Formula, System, Functional, Shortest Ni-Si distance from the solute [Å], Shortest Ni-W distance from the solute [Å], Q_Bader(Ni solute) [e], Voronoi cell volume of the Ni solute [Å³]
Ni substituting for W at the (211) twin boundary in C11b WSi2, "site of lowest segregation energy, one solute atom per 0.85 nm²", DFT-r2SCAN, 2.37, 2.99, -0.28, 13.8